Calculated properties

Task: estimate the HSE06 result for hexagonal wurtzite Al0.75Sc0.25N having Be on 12.5% of its cation sites and compensating vacancies on 4.17% of its N sites (stress-free, one quasi-random Al30Sc12Be6N46 cell) (remark: the same calculation in r2SCAN+rVV10 missed its lab check; functionals disagree widely).
Answer: electromechanical coupling kt² 0.2 %

Task: estimate the LDA result for calcium- and hafnium-codoped wurtzite AlN, with 8.33% and 8.33% of cation sites occupied, respectively ((0001) film at -1% biaxial strain, one quasi-random Al40Ca4Hf4N48 cell) (remark: the same calculation in r2SCAN+rVV10 missed its lab check).
Answer: electromechanical coupling kt² 8.4 %

Q: What does r²SCAN give for wurtzite GaN with Mg on 25% of the cation sites and Si on 25% of the cation sites (stress-free, one quasi-random Ga24Mg12Si12N48 cell) (remark: not checked against measurements)?
A: The electromechanical coupling kt² is 3.3 %.

Q: What does r2SCAN+rVV10 give for magnesium- and niobium-codoped wurtzite GaN, with 25% and 12.5% of cation sites occupied, respectively (stress-free, one quasi-random Ga30Mg12Nb6N48 cell) (remark: not checked against measurements)?
A: The electromechanical coupling kt² is 5.3 %.

Q: What does r2SCAN+rVV10 give for magnesium- and silicon-codoped wurtzite AlN, with 16.7% and 16.7% of cation sites occupied, respectively ((0001) film at +1% biaxial strain, one quasi-random Al32Mg8Si8N48 cell) (remark: this method missed its lab check)?
A: The electromechanical coupling kt² is 9.0 %.

Task: estimate the LDA result for wurtzite GaN with In on 16.7% of the cation sites ((0001) film at 0% biaxial strain, one quasi-random Ga40In8N48 cell) (remark: not checked against measurements).
Answer: electromechanical coupling kt² 2.1 %

Q: What does r²SCAN give for B-substituted wurtzite Al0.67Sc0.33N (16.7% cation-site substitution) (stress-free, one quasi-random Al24Sc16B8N48 cell) (remark: the same calculation in r2SCAN+rVV10 missed its lab check)?
A: The electromechanical coupling kt² is 15.7 %.

Q: What does LDA give for La-substituted wurtzite AlN (16.7% cation-site substitution) ((0001) film at -1% biaxial strain, one quasi-random Al40La8N48 cell) (remark: the same calculation in r2SCAN+rVV10 missed its lab check)?
A: The electromechanical coupling kt² is 3.8 %.